DFT results

compound & space group & case & functional & remark & net reaction energy per atom removed [eV] \\
\hline
bulk solid phase of SnF4 & I4/mmm & etch reaction SnF4(s) + PEt3(g) → SnF4(PEt3)(g) & ωB97M-V//r2SCAN+rVV10 & only r2SCAN+rVV10 has a lab check's verdict & 0.42 \\
bulk solid phase of GaF3 & R-3c & etch reaction GaF3(s) + 2 HBr(g) → GaFBr2(g) + 2 HF(g) & HSE06-D3(BJ)//r2SCAN+rVV10 & only r2SCAN+rVV10 has a lab check's verdict & 1.30 \\
F-terminated m-HfO2(-111) (18.3 F nm⁻²) & - & reaction Hf* + 4 F* + 3 CH3SH(g) → Hf vacancy + HfF(SCH3)3(g) + 3 HF(g) at a top Hf atom (originally bonded to 6 F; already out on the surface, 6.3 Å from its lattice site), on a reconstructed surface, cell area 1.31 nm² & r2SCAN+rVV10 & this method missed its lab check on which materials etch; the surface has many rebuilt forms, and lower ones may exist; the surface is metastable, as it has a lower form & 5.31 \\
(111) facet of SrF2 & - & reaction Sr* + 2 F* + CF3COOH(g) → Sr vacancy + SrF(CF3COO)(g) + HF(g) at a top Sr atom (originally bonded to 7 F), lateral cell area of 1.29 nm² & r2SCAN+rVV10 & this method missed its lab check on which materials etch & 6.20 \\
(100) facet of HfF4 & - & reaction Hf* + 4 F* + 2 Hdmae(g) → Hf vacancy + HfF2(dmae)2(g) + 2 HF(g) (dmae = 2-dimethylaminoethoxide) at a top Hf atom (originally bonded to 6 F), lateral cell area of 1.52 nm² & r2SCAN+rVV10 & this method missed its lab check on which materials etch & 3.25 \\